First-principles data

- MnSn(PO4)2 (P21/m), at 300 K: r²SCAN+U cubic forces at classical thermal displacements percent of harmonic 13, four phonon percent of heat carrying phonons scattering 8, tunnelling percent of conductivity 5
- HfBi2CaO6 (#146), holes: r²SCAN + SOC (remark: The holes are so heavy that they may hop rather than move in bands, which the calculation assumes) Seebeck coefficient at 300 K (doping 1e+18 per cm³) 784 μV/K, Seebeck coefficient at 300 K (doping 1e+19 per cm³) 586 μV/K, Seebeck coefficient at 300 K (doping 1e+20 per cm³) 388 μV/K, Seebeck coefficient at 300 K (doping 1e+21 per cm³) 191 μV/K